Compound  Case  Functional  ¹¹B nuclear quadrupole coupling eQV_zz/h [MHz]  EFG asymmetry (V_xx − V_yy)/V_zz  Integrated spin magnetization in the atom's Voronoi volume [electrons]  s-projected spin magnetization within the atom's PAW sphere [electrons]  Local p-channel spin population (PAW-sphere projection) [electrons]
h-BN  Si at the B position next to Mg at the B position (SiB–MgB), at the measured lattice, charge +1, spin 1/2, about C1 symmetry, nucleus: B with 3 N at 1.43 to 1.44 Å, 1.43 Å from the atom with the most spin  DFT-HSE06  3.73  0.18  0.001  -0.004  -0.006